{"compound": "rhombohedral Ca₄Se₃", "space_group": "R3̄m", "system": "+1% biaxial strain in the (11-20) plane", "method": "r2SCAN", "mean density of states in a window of roughly ±0.2 eV centred on E_F [states/eV per atom]": 0.141, "strain energy [meV per atom]": 1.403, "direction-averaged in-plane stress σ_ip (positive for tension) [GPa]": 0.832}
{"compound": "tetragonal lead ferrotantalate", "space_group": "P4/mmm", "method": "r2SCAN", "remark": "not the ground state", "mean density of states in a window of roughly ±0.2 eV centred on E_F [states/eV per atom]": 0.107, "spin polarisation of the electronic states near the Fermi level [%]": -62.61}
{"compound": "MnCoF6", "space_group": "R-3", "method": "BLYP", "remark": "not the ground state", "magnetic moment [μB/atom]": 0.8}
{"compound": "triclinic K₂Sb₂SSe₃", "space_group": "P1", "system": "at 6 GPa", "method": "r2SCAN", "CBM effective mass [m_e]": 0.31}
{"compound": "tetragonal SnCl₂F", "space_group": "I4/mmm", "system": "at 6 GPa", "method": "r2SCAN", "CBM effective mass [m_e]": 0.24}
{"compound": "UNi2Si2", "space_group": "I4/mmm", "method": "r2SCAN", "remark": "doubtful: the cells may be in different spin or electronic states, so their differences needn't come from the stated change", "magnetic moment [μB/atom]": 0.1}
{"compound": "kyanite (Al₂SiO₅)", "system": "-3.6% biaxial strain in the (100) plane, other dimensions held", "method": "r2SCAN", "average nearest-neighbor distance [Å]": 1.690, "distance from aluminum to the closest atom in its first coordination shell [Å]": 1.780, "largest Al–ligand distance in the first coordination shell [Å]": 1.940}
{"compound": "rhombohedral Te₃As₄", "space_group": "R3̄m", "system": "+2.4% biaxial strain in the (0001) plane, other dimensions held", "method": "rev-vdW-DF2", "mean density of states in a window of roughly ±0.2 eV centred on E_F [states/eV per atom]": 0.077, "strain energy [meV per atom]": 11.51, "direction-averaged in-plane stress σ_ip (positive for tension) [GPa]": 2.864}
{"compound": "Hf2MnNi3", "space_group": "R-3m", "method": "PET-OMat-S (machine-learned potential)", "remark": "without LO-TO splitting", "ω_max(Γ) [cm-1]": 324}
{"compound": "triclinic La₄Ni₃PtO₁₀", "space_group": "P1̄", "system": "-3% biaxial strain in the (001) plane", "method": "r2SCAN", "volume per atom [Å³/atom]": 13}
{"compound": "super-tetragonal bismuth iron oxide", "method": "B3PW91", "remark": "doubtful: the step to a band edge, which was taken from another method's bands, may not hold here", "calculated bandgap energy [eV]": 3.6}
{"compound": "orthorhombic Al₂NP", "space_group": "Pmn2₁", "method": "r2SCAN", "polycrystalline transverse sound velocity [km s⁻¹]": 4.919, "Debye temperature derived from elastic moduli [K]": 666.6}